{"compound": "cubic PtAl2 (platinum dialuminide)", "space_group": "Fm-3m", "system": "C1 (fluorite) structure, balanced biaxial tensile strain in (111), out-of-plane lattice spacing relaxed", "method": "RPBE", "remark": "past the first instability in r2SCAN", "average biaxial true stress at 8% equibiaxial strain [GPa]": 13.0, "average biaxial true stress at 10% equibiaxial strain [GPa]": 15.5, "average biaxial true stress at 12% equibiaxial strain [GPa]": 17.4, "average biaxial true stress at 14% equibiaxial strain [GPa]": 18.9, "average biaxial true stress at 16% equibiaxial strain [GPa]": 19.8, "average biaxial true stress at 18% equibiaxial strain [GPa]": 20.1}